First-principles data

When Ag3GeF7 (Cm) is calculated with full matrix elements in PBEsol, on HSE06's bands, the electron mobility from full matrix elements is 15 cm²/(V s) and the hole mobility from full matrix elements is 0.0 cm²/(V s).
We ran full matrix elements in PBEsol, on HSE06's bands on BeGa2SnAs4 (I-4) (carriers: electrons) (remark: not converged) and found that its electron mobility from full matrix elements is 2300 cm²/(V s).
We ran full matrix elements in PBEsol, on HSE06's bands on ZnIn2GeN4 (I-42m, #121) (carriers: electrons) and found that its electron mobility from full matrix elements is 2400 cm²/(V s).
We ran full matrix elements in PBEsol, on HSE06's bands on LiAlC (lithium aluminum carbide) (F-43m, #216) (carriers: electrons) and found that its electron mobility from full matrix elements is 1100 cm²/(V s).
When GeSi7C8 (Pmm2, #25) (carriers: both) is calculated with full matrix elements in PBEsol, on HSE06's bands, the electron mobility from full matrix elements is 1900 cm²/(V s) and the hole mobility from full matrix elements is 350 cm²/(V s).
When HgBeTe2 (mercury beryllium telluride) (I-42d, #122) (carriers: electrons) is calculated with full matrix elements in PBEsol, on HSE06's bands, the electron mobility from full matrix elements is 250 cm²/(V s).